1. Ta2Nb4CN2 (C2): r2SCAN formation energy -0.94 eV per atom
2. Al4TiSnO10 (Amm2): MACE-MPA-0 (machine-learned potential) formation energy -2.88 eV per atom
3. CuSn3O4 (Pmm2): LDA formation energy -1.15 eV per atom
4. PbGeS2 (Amm2): rVV10 lowest optical phonon at the zone centre (negative if imaginary) -151.4 cm⁻¹
5. InGa4PSb4 (R3m): optPBE-vdW formation energy -0.12 eV per atom
6. Ga5BAs6 (Pmm2): PBEsol (remark: without LO-TO splitting) highest zone-center phonon 581 cm⁻¹
7. SrNb2Ir2 (I4/mmm): HSE06 (remark: without LO-TO splitting) highest zone-center phonon 249 cm⁻¹
8. MgBeSi2As4 (I-4): r2SCAN+rVV10 formation energy -0.31 eV per atom
9. ZrV4W (F-43m), at 6 GPa: optB88-vdW volume 14.8 Å³ per atom
10. half-Heusler TiNiSn (F-43m): GW (G₀W₀@PBE) theoretical smallest direct gap 1.672 eV
11. NbSn3S8 (P-3m1), 0.5 GPa: LDA volume 21.0 Å³ per atom
12. CdHg2ZnTe3S (Pm): r2SCAN density 6.630 g/cm³, mean distance to the nearest neighbour 2.620 Å, lattice constant a 7.642 Å, lattice constant b 4.465 Å, lattice constant c 7.717 Å, β of the conventional cell 109.0 °